DFT results

orthorhombic Y2NiIn2Sn4 (Cmmm, No. 65), (150) surface, no spin by r2SCAN -> surface energy γ 0.89 J/m^2
orthorhombic Ac3InSe6 (Cmc2_1, No. 36), (131) surface by r2SCAN+rVV10 -> surface energy γ 0.65 J/m^2
rhombohedral Ca4IrO6 (R-3c, No. 167), (10-10) surface by r2SCAN+rVV10 -> surface energy γ 1.35 J/m^2
Zr3Ga2 (P4/mbm), (100) surface by r2SCAN -> surface energy γ 1.90 J/m^2
cubic Ca6Ga7O16 (I-43d, No. 220), (100) surface by r2SCAN -> surface energy γ 0.74 J/m^2
monoclinic AgCdGaTe3 (Cc, No. 9), (101) surface by r2SCAN+rVV10 -> surface energy γ 0.40 J/m^2
monoclinic Ba2MgBr6 (P2_1/c, No. 14), (10-3) surface by r2SCAN+rVV10 -> surface energy γ 0.34 J/m^2
cubic Y8Ni8CuBi7 (F-43m, No. 216), (100) surface, no spin by r2SCAN -> surface energy γ 1.11 J/m^2
monoclinic ScHf5N5 (C2/m, No. 12), (201) surface by LDA -> surface energy γ 2.39 J/m^2
cubic Laves phase ScAl2, (311) surface by r2SCAN -> surface energy γ 1.48 J/m^2
tetragonal Y2MgCu2 (P4/mbm, No. 127), (221) surface by r2SCAN -> surface energy γ 1.24 J/m^2
tetragonal BeZnSn2As4 (I-4, No. 82), (110) surface by r2SCAN+rVV10 -> surface energy γ 0.88 J/m^2
monoclinic Ca8Mg8GeO4(AsO4)7F8 (C2, No. 5), (110) surface by r2SCAN (remark: may be polar) -> surface energy γ 1.03 J/m^2
tetragonal CsPb2Cl5, (001) surface by r2SCAN+rVV10 -> surface energy γ 0.25 J/m^2
cubic ScCo2Ge (Fm-3m, No. 225), (331) surface by r2SCAN -> surface energy γ 1.86 J/m^2
cubic ZrPtCu4 (F-43m, No. 216), (331) surface by r2SCAN+rVV10 -> surface energy γ 2.38 J/m^2
NaLiBi (Pmmn), (102) surface by r2SCAN+rVV10 -> surface energy γ 0.49 J/m^2
tetragonal Ag2GaAlS4 (I-4, No. 82), (102) surface by r2SCAN -> surface energy γ 0.57 J/m^2
monoclinic Mg6Ag3Cd (P2_1/m, No. 11), (113) surface by r2SCAN -> surface energy γ 0.80 J/m^2
AlB2-type ThAl2, (10-11) surface by r2SCAN -> surface energy γ 1.34 J/m^2
hexagonal NbCrSi (P-62m, No. 189), (20-21) surface by r2SCAN -> surface energy γ 2.29 J/m^2
orthorhombic Al4SbP3 (Amm2, No. 38), (010) surface by r2SCAN+rVV10 -> surface energy γ 1.09 J/m^2
trigonal Ca3Ga3TaSi2O14 (P321, No. 150), (11-21) surface by r2SCAN -> surface energy γ 1.16 J/m^2
tetragonal SrMg8Zn4 (I4/mmm, No. 139), (100) surface by r2SCAN -> surface energy γ 0.81 J/m^2